Simulation summary

Q: What does DFT-PBEsol give for ordered HgSnS0.5Te1.5 (Pmmm)?
A: The D(E) averaged from about 0.2 eV below to about 0.2 eV above EF is 0.376 states/eV per atom.